* tetragonal LaB₂C₂ in #127, (001) surface, La termination above B₂C₂: r²SCAN work function 3.4 eV
* Co2AlSi in Fm-3m, (111) surface, ending in Al over Co: r²SCAN work function 4.4 eV
* tetragonal Er-Zn compound ErZn₁₂ in #139, (110) surface, 2 Zn termination above 2 Zn and 2 Zn: r²SCAN work function 4.6 eV
* trigonal Li-Nd-Bi compound Li₃NdBi₂ in #164, (01-11) surface, Li termination above Li and Bi: r²SCAN work function 2.5 eV
* half-Heusler TbNiSb in F-43m, (100) surface, ending in half a plane of Ni over TbSb: r²SCAN work function 3.4 eV
* hexagonal calcium gold phosphide (CaAuP) in #194, (10-10) surface, a half-occupied layer of Ca termination above AuP: r²SCAN work function 2.1 eV
* tetragonal ordered Mg₀.₅Zn₀.₅Ir₂Ga in #123, (101) surface, a half-occupied layer of MgZn termination above 2 Ir: r²SCAN work function 4.2 eV
* tetragonal Zr-Rh-Ir compound Zr₄RhIr in #97, (211) surface, Rh termination above Zr: r²SCAN work function 3.9 eV
* trigonal Ba-Ni-Pd compound Ba₆NiPd in #163, (10-10) surface, Ba₄Pd termination above Ba₄Ni₂: r²SCAN work function 2.3 eV
* cubic copper zinc chromium selenide (CuZnCr₄Se₈) in #216, (111) surface, a half-occupied layer of Cr termination above Cu: r²SCAN work function 4.9 eV
* Ca3Ni4Ga4 in I-43m, (110) surface, ending in Ga over 2 Ca: r²SCAN work function 3.8 eV
* tetragonal Co-Pt compound CoPt₄ in #139, (001) surface, Pt termination above Pt and Co: r²SCAN work function 5.8 eV
* tetragonal La-Pd-Ga compound LaPdGa₆ in #123, (100) surface, LaPdGa₂ termination above 4 Ga: r²SCAN work function 3.8 eV
* orthorhombic Y-Ir-Pt-In compound Y₂IrPtIn₄ in #38, (001) surface, Y termination above 2 In and Ir: r²SCAN work function 3.4 eV
* orthorhombic V-Rh compound VRh in #65, (100) surface, a half-occupied layer of Rh termination above V: r²SCAN work function 4.0 eV